Simulation summary

According to r2SCAN+rVV10, 1T-silicon ditelluride in P3̄m1 has a lattice constant a of 3.788 Å and a length of lattice vector c of 6.778 Å.

At the r2SCAN meta-GGA level, V8Cr in I4/mmm shows a lattice constant a of 8.903 Å, a length of lattice vector c of 2.955 Å, a density of 6.515 g/cm^3, an average nearest-neighbor distance of 2.538 Å and a minimum nearest-neighbour distance of 2.522 Å.

At the DFT (PBEsol) level, a (11-20) film of Ge4C (about 7 Å thick ({110} on the underlying cubic axes)) shows a lattice constant a of 6.432 Å, a unit-cell parameter b of 15.51 Å, an average nearest-neighbor distance of 2.146 Å and an out-of-plane distance between the outermost atoms of 6.706 Å.

At the r2SCAN meta-GGA level, YMo2Si2C in P4/mmm shows a lattice constant a of 4.202 Å and a length of lattice vector c of 5.289 Å.